DFT results

| Compound | Space group | System | Theory | Result |
|---|---|---|---|---|
| VSn4 | #121 | [100] axis strained uniaxially by -1% | PBEsol | c 6.483 Å; ρ 7.413 g cm⁻³; average nearest-neighbor distance ⟨dNN⟩ 2.717 Å; shortest V–neighbor distance in the first coordination shell 2.717 Å; d_max from V to its first coordination shell 2.745 Å; strain averaged over the two transverse directions 0.341 % |
| RbLiGeF6 | #149 | - | HSE06 | calculated Eg^dir 8.708 eV |
| LaCdPTe | #166 | - | SevenNet-0 (machine-learned potential) | ΔEf -0.9 eV per atom |
| FeCo2NiPd | #1 | - | PBEsol | total magnetic moment per atom 1.4 Bohr magnetons per atom |